At the optB88-vdW//rev-vdW-DF2 level, the reaction AlH(CH3)Cl* → AlHCl* + CH3* on Al/Cu-terminated θ-CuAl2(101) (remark: the same calculation in rev-vdW-DF2 missed its lab check) shows an Ea from the adsorbed reactant of 0.58 eV and an ETS − E(gas-phase reactant) of -0.88 eV. According to HSE06 hybrid DFT, Pd on the Al site in ordered In0.125Al0.875N in #8 (ordered compound, not a random alloy, Wyckoff site 2a, 4 × N at d_avg = 1.91 Å) has a ZPL energy for electron capture by the 0 charge state of 2.42 eV, a Franck-Condon shift dFC for capture of an electron by a center of charge 0 of 0.53 eV, a mean energy of the phonons coupled to electron capture by a center of charge 0 of 80 meV, a Huang–Rhys factor (lower bound) for electron capture in the 0 charge state of 6.6, a classical NMP barrier (e⁻ capture, initial charge state 0) of 1.71 eV and a PL band maximum ħω_max for radiative capture of a CBM electron in charge state 0 of 1.90 eV. At the DD-PBE0 on r2SCAN geometries level, an extra Zn atom in amorphous Ta3N5 (Fermi level at mid-gap) (remark: not checked against measurements; a learned potential made the glass) shows a q of the most stable charge state of 2 e. At the HISS level, interstitial O near the SiO2/Si(110) interface (interface 2, 1.2 Å into the Si, coordinated by 2 Si in charge state 0 and 2 Si in charge state -2, Fermi level at the valence-band maximum of Si, relative to the O2 molecule) (remark: one site in one model; its rebonding leaves an atom further out short of a bond; not checked against measurements) shows a ΔHf (q = -2) of 1.87 eV. At the HSE06 hybrid DFT level, Li on Al's site next to O on N's site in wurtzite AlN in P63mc (charge +1, spin 1, about Cs symmetry, nucleus: N with 3 Al at 1.86 Å and 1 Li at 1.98 Å, 3.28 Å from the atom with the most spin) shows an isotropic hyperfine parameter A_iso of ¹⁴N of 5.15 MHz, a dipolar hyperfine coupling T of ¹⁴N (A∥ = A_iso + 2T) of 2.90 MHz, a CQ(¹⁴N) of 0.64 MHz, a nuclear quadrupole coupling asymmetry η of 0.40, a Voronoi spin population of the atom of 0.134 electrons and a s-projected spin magnetization within the atom's PAW sphere of 0.005 electrons. At the DD-r2SCAN + one-dimensional multiphonon theory with HSE06 coupling level, the vacancy–H complex (V_C–H_i) in cubic diamond (carbon) (total magnetization (μB): 2 for q = -1, 1 for q = -2) (remark: from an extrapolated curve; other routes probably dominate; such values missed their lab check badly, and real capture can be far faster) shows a σn(T = 300 K) for direct multiphonon capture of an electron at a defect of charge -1 of 1.1e-23 cm². According to r2SCAN ΔSCF on r2SCAN+rVV10 geometries, an N atom (in C2H6N; bonded to 2 C, and to Ti of the surface; one of 2 alike) of the adsorbed product of the step Hf(NMe2)3* → Hf(NMe2)2* + NMe2* (earlier: Hf(NMe2)4 dissociates at its bond to NMe2) on clean anatase TiO2(101) surface (adsorbed at an areal density of 0.86/nm²) (remark: its lab check passed, but had no case like this; the product may have lower forms) has a N 1s binding energy (referenced to the vacuum level of the adsorbate-free surface, calibrated to one measured line) of 403.24 eV. According to HSE06 hybrid DFT, interstitial C near the interface of SiO2 on 4H-SiC(1-100) (1.0 Å into the amorphous SiO2 from interface 2, bonded to 1 C + 3 Si at charge +2, bonded to 1 C + 2 Si at charge -2) (remark: one site in one model; one charge is only metastable; not converged with the cell's size; its depth differs with its charge; this method missed its lab check) has a thermodynamic charge-state transition energy (-1/-2) measured from the valence band top of 4H-SiC of 3.76 eV, an EC − E(-1/-2) for 4H-SiC of -0.62 eV, an ε(-1/-2) − E_VBM, a-SiO2 of 6.23 eV and a trap depth below the conduction band of amorphous SiO2, -1/-2 transition of 1.24 eV. At the rev-vdW-DF2 level, CCHCC* → CCCC* + H* on Al/Ru-terminated RuAl(110) (remark: this method missed its lab check) shows an Ea from the adsorbed reactant of 1.10 eV. At the ωB97M-V/SMD//B3LYP-D4 with 12 explicit outer waters level, aqueous [VO(C3H3O4)(C3H4O4)(OH)]⁺ (octahedral, singlet, ligand bound by 4 carboxyl O, protonated at carboxyl O ×3; ligand, in any protonation state: malonate) (remark: a species often fell apart among outer waters) shows a sum of IAO charges on the outer-shell water molecules of 0.54 e. According to rev-vdW-DF2, the reaction Ru(cymene)(chd)* → Ru(cymene)* + chd* on Ru(10-11) (chd: 1,3-cyclohexadiene, cymene: p-cymene) (remark: this method missed its lab check; the path may rise further; only an estimate, as no saddle converged) has an Ea from the adsorbed reactant of 1.26 eV and an ETS − E(gas-phase reactant) of -0.73 eV. According to r2SCAN with a full core hole, the mean spectrum of 8 random O atoms in amorphous InGaZnO_x (In/Ga/Zn molar ratio 4/1/1) (pristine structure from quench run 5, 1 eV line broadening, absolute energy scale set by the measured peak of ZnO) (remark: such values missed their lab check; a learned potential made the glass) has a photon energy at which the O K-edge absorption cross section first reaches 0.25 Mb of 531.65 eV, a center of mass of the O K-edge XAS spectrum between 528 and 548 eV of 538.31 eV, an O K-edge NEXAFS peak position (1st of 2) of 533.6 eV and an O K-edge absorption peak energy (2nd of 2 peaks) of 539.0 eV. According to r2SCAN meta-GGA, interstitial Be at the ⟨a+c⟩ mixed TD in gallium nitride (GaN) in #186 (b = 1/3⟨11-23⟩, line direction [0001], slip plane (1-100), lowest-energy core found, one defect every 10.4 Å along the line) has a dNN(Be) at the dislocation core, q = +2 of 1.62 Å, a Löwdin charge on Be at the dislocation core in charge state +2 of 1.57 e, a distance r from the core center, most stable site, charge state +2 of 2.7 Å and an excess Voronoi volume of its most stable site in the clean dislocation core, for charge state +2 of 11.0 %. According to TASK on r2SCAN geometries, aluminum-doped GaP (F-43m) with a dopant concentration of 7.7×10²⁰ atoms/cm³ (3.12% of the gallium replaced) (neutral dopants in a periodic supercell, undoped r2SCAN lattice parameters, without SOC) (remark: the same calculation in HSE06 missed its lab check) has a calculated doped-minus-undoped band gap difference using the host-like band edges of 0.005 eV. At the HSE06 hybrid DFT level, V_Si near the interface of HfO2 over SiO2 on Si(001) (Si side of interface 1 (upper Si(001) face adjoining SiO2), depth 4.4 Å, site with 4 Si neighbors) (remark: one site in one model; a metastable level; the defect moves or rebonds away from this site; a nearby site is lower; a lower state of another sort isn't counted; not converged with the cell's size; this method missed its lab check) shows a defect level (+2/+1) above EV of silicon of 0.20 eV, a CTL (+2/+1) depth below the Si CBM of 0.92 eV, an ε(+2/+1) − E_VBM, a-SiO2 of 4.17 eV, a trap depth below the conduction band of amorphous SiO2, +2/+1 transition of 3.30 eV, an ε(+2/+1) − E_VBM, a-HfO2 of 3.41 eV and a trap depth below the conduction band of amorphous HfO2, +2/+1 transition of 2.14 eV. At the r2SCAN molecular dynamics level, one impact of a neutral 50 eV Ar atom on unhydroxylated α-quartz SiO2(0001) terminated by siloxane bridges (incident along the normal, aimed at a point 0.1 Å from the highest Si atom, on a line that passes 1.57 Å from O at the top and 1.51 Å from O 0.1 Å below the top, slab at 0 K, depths below the host's highest atom, negative above it) (remark: one trajectory, not a mean) shows an E_kin,slab(t = 44.2 fs) of 20.62 eV, an E_kin,slab(t = 63.8 fs) of 17.57 eV, an E_kin,slab(t = 81.6 fs) of 17.95 eV, an E_kin,slab(t = 123.7 fs) of 17.64 eV and an E_kin,slab(t = 373.7 fs) of 9.07 eV. At the r2SCAN on HSE06 geometries level, the Ti–Zr complex (Ti_Hf–Zr_Hf) in monoclinic hafnium oxide (charge -1, spin 1/2, about C1 symmetry, nucleus: O with 2 Hf at 2.03 to 2.04 Å and 1 Ti at 2.06 Å, 2.06 Å from the atom with the most spin) (remark: in a test radical the isotropic part was over 25% off the all-electron value) shows a ¹⁷O isotropic hyperfine coupling constant of 2.90 MHz and an axial component of the ¹⁷O hyperfine tensor, (A∥ − A_iso)/2 of -1.16 MHz. According to HSE06 + one-dimensional multiphonon theory, Mn on the Al site in rhombohedral lanthanum aluminate (total magnetization (μB): 3 for q = +1, 4 for q = 0) (remark: such values missed their lab check badly, and real capture can be far faster) has a σp(T = 300 K) for direct multiphonon capture of a hole at a defect of charge 0 of 3.1e-19 cm², a σp(T = 150 K) for direct multiphonon capture of a hole at a defect of charge 0 of 8e-20 cm², a σp(T = 450 K) for direct multiphonon capture of a hole at a defect of charge 0 of 1.2e-18 cm², a nonradiative hole capture coefficient at 300 K, direct multiphonon emission, for a centre initially in charge state 0 of 2.2e-12 cm³/s and a thermal activation energy of σp near 300 K, hole capture by the defect in charge state 0 of 0.08 eV. According to r2SCAN+rVV10 with HSE06 band edges, Rh on the Al site in ordered AlSb0.5As0.5 in #115 (atomically ordered alloy) (remark: such peaks were too low in GaN) has a PL band maximum ħω_max for radiative capture of a CBM electron in charge state +1 of 0.85 eV. According to r2SCAN on HSE06 geometries, the C–Ta complex (C_O–Ta_Zr) in monoclinic zirconia (charge 0, spin 1/2, on the O site with 4 Zr at a mean 2.21 Å, about C1 symmetry, nucleus: Zr with 6 O at 2.04 to 2.29 Å and 1 C at 2.35 Å, 2.35 Å from the atom with the most spin) (remark: this charge is never the stable one) has a Voronoi spin population of the atom of 0.077 electrons. At the r2SCAN meta-GGA level, the C–Ga complex (C_O–Ga_In) in bixbyite indium oxide in #206 (minimum-energy configuration at every charge state) (remark: not checked against measurements) shows a (+4/+3) level relative to the valence band maximum of 1.29 eV, a pressure coefficient of the (+4/+3) charge transition level with respect to the valence band edge of 1 meV/GPa and a d[EC − ε(+4/+3)]/dP of 33 meV/GPa. At the r2SCAN ΔSCF on r2SCAN+rVV10 geometries level, an Al atom (bonded to 3 C, and to Ge of the surface) of intact adsorbed AlEt3 on bare Ge(100) slab with p(2×2) dimer buckling (adsorbed at an areal density of 0.78/nm²) (remark: not checked against measurements; at best metastable, as a reacted form is lower) shows a ΔBE(Al 2p3/2) relative to Al bound to 3 C in TEAl vapor of -2.54 eV, an initial-state part of the Al 2p3/2 shift (relative to Al bonded to 3 C in gaseous AlEt3) of -0.33 eV and a final-state (screening) part of the Al 2p3/2 shift (relative to Al bonded to 3 C in gaseous AlEt3) of -2.21 eV. At the r2SCAN meta-GGA level, RuSi in Pm-3m (under a constant hydrostatic pressure of 4 GPa, in tension along [100], other stresses relaxed, stress and strain counted from the hydrostatic state) shows a transverse strain perpendicular to the loading direction and to [010] at 1% tensile strain of -0.2 %, a transverse strain perpendicular to the loading direction and to [010] at 2.5% tensile strain of -0.5 %, a transverse strain perpendicular to the loading direction and to [010] at 5% tensile strain of -1.0 % and a transverse strain perpendicular to the loading direction and to [010] at 7.5% tensile strain of -1.6 %. At the harmonic transition-state theory on RPBE//rev-vdW-DF2 level, Al(C2H5)3* → Al(C2H5)2* + C2H5* on Al/Rh-terminated RhAl(110) with 15.8 Rh/nm² preadsorbed (periodic surface cell of 1.01 square nanometres) (remark: may be too fast, as any rise to the separated fragments isn't counted) shows a reactive sticking coefficient at 300 °C (log10) of 0.0.